Neutral Ti on the Mg site (TiMg) (4-fold site) in Mg4HfTiO8 (C2/m) (28-atom supercell) was studied in DFT (r2SCAN), where its calculated HOMO-LUMO gap equals 0.000 eV. Sb substituting for Sn in TiSn2Se6 (P-3m1) (1 in 8) was studied in PBE+D3(BJ), where its calculated HOMO-LUMO gap equals 0.000 eV.